Simulation summary

substrate-free ultrathin film of anatase-type TiO$_2$ (parent space group I41/amd, (112) orientation, 6 cation layers), H$_2$O uptake: 1 per 29 Å² per face; PBEsol on r²SCAN+rVV10 geometries (remark: the same calculation in r2SCAN+rVV10 missed its lab check); surface energy σ (mean of both faces, relative to the crystal and free H2O at 0 K) 0.22 J/m^2; ΔE per adsorbed H$_2$O with respect to the clean film (negative when adsorption is favored) -1.204 eV
RhSi (rhodium silicide) (Pnma), (100) face, outer planes as cut: Si/Rh2/Si/Si at depths of 0.0/1.0/2.1/2.8 Å, axes: 5.6 × 3.1 × 6.4 Å; optB88-vdW//rev-vdW-DF2 (remark: not checked against measurements); surface energy σ 2.50 J/m^2
unsupported 6-cation-layer (001) slab cleaved from ferroelectric o-ZrO$_2$ (Pca21), c-axis polarization, per 27 Å² cell: 1 extra OH⁻ on the positive side, 1 extra H⁺ on the negative side; r²SCAN+rVV10 (remark: not checked against measurements); surface energy σ (mean of both faces, relative to the crystal and free H2O at 0 K) 1.41 J/m^2; E$_{form}$ from bulk monoclinic P21/c and free molecular H$_2$O at 0 K 427.4 meV per cation; parent-crystal ΔE vs. bulk monoclinic (P21/c) 34.8 meV per cation
vacuum-separated Hf$_{0.5}$Zr$_{0.5}$O$_2$ (001) slab containing 6 cation layers and constructed from the monoclinic structure (space group P21/c), strained -1.5% along both in-plane axes, Hf and Zr on alternating atomic planes, nothing adsorbed; r²SCAN on r²SCAN+rVV10 geometries (remark: not checked against measurements); surface energy σ (mean of both faces, relative to the equally strained crystal) 1.60 J/m^2; excess energy over the strain-free bulk monoclinic polymorph (P21/c) 455.4 meV per cation; E$_{rel}$ of the parent bulk at equal strain (ref. unstrained bulk m-phase, P21/c) 26.2 meV per cation; magnitude of the vacuum potential step across the slab 0.12 eV
unsupported 8-cation-layer (100) slab cleaved from ferroelectric o-HfO$_2$ (Pca21), P ∥ c, 2 H$_2$O(ads) per face, 25 Å² cell; LDA on r²SCAN+rVV10 geometries (remark: the same calculation in r2SCAN+rVV10 missed its lab check); surface energy σ (mean of both faces, relative to the crystal and free H2O at 0 K) -0.48 J/m^2; ΔE per adsorbed H$_2$O with respect to the clean film (negative when adsorption is favored) -1.888 eV
freestanding (110)-oriented rutile GeO$_2$ (P42/mnm) film 6 cation layers thick, before adsorption; one-shot HSE06 on r²SCAN+rVV10 orbitals and geometries (remark: not checked against measurements); surface energy σ (mean of both faces) 1.06 J/m^2; E − E$_{bulk}$(rutile, P42/mnm) 196.7 meV per cation
TiSi2 (Fddd), (113) surface, outer planes as cut: Si/Si/Si/Ti at depths of 0.0/0.2/0.8/1.0 Å, axes: 4.8 × 8.3 × 8.5 Å; optB88-vdW//rev-vdW-DF2 (remark: not checked against measurements; in this method the crystal is unstable against its neighbouring phases); surface energy σ (at mid-range chemical potentials) 1.82 J/m^2
TiSi (titanium silicide) (Pnma), (210) face, outer planes as cut: Ti2/Ti2/Si2/Si2 at depths of 0.0/0.5/0.6/2.3 Å, axes: 6.5 × 3.6 × 5.0 Å; rev-vdW-DF2 (remark: not checked against measurements); surface energy σ (at mid-range chemical potentials) 3.18 J/m^2; surface energy σ (Si-poor limit) 3.04 J/m^2; surface energy σ (Si-rich limit) 3.33 J/m^2